Computed values

BaMoON₂ (space group C222₁); r2SCAN; electron DOS mass m_de 1.4 m_0; conduction-band effective DOS at room temperature 4.2e+19 cm⁻³; energy of the next conduction band above the lowest one 0.00 eV; valence-band hole effective mass 2.0 m_0; density of states effective mass of holes 1.7 m_0; VB effective density of states at room temperature 5.4e+19 cm⁻³
Gd3Mg3PtGe2 (space group P-62m); r2SCAN; total magnetic moment per atom 0.00 μB per atom